DFT results

amorphous multicomponent oxide with In, Ga and Zn cations in a mole ratio of 1:4:1, O atom (bonded to 1 In and 2 Ga; 2.86 Å from the defect) at an O vacancy holding two H (charge 0; as two H on metals; the missing O was bonded to 1 In and 2 Ga; nearest metals Ga at 2.1 Å, Ga at 2.4 Å, In at 2.5 Å, Ga at 2.9 Å and Ga at 3.3 Å) / r²SCAN (remark: such values missed their lab check; a learned potential made the glass) / ¹⁷O C_Q: 5.85 MHz / quadrupolar asymmetry: 0.60
amorphous In2O3, O atom (bonded to 4 In at 2.15 to 2.27 Å), defect-free, quenched sample 3 / HSE06 on r2SCAN geometries (remark: such values missed their lab check; a learned potential made the glass) / ¹⁷O C_Q: -1.81 MHz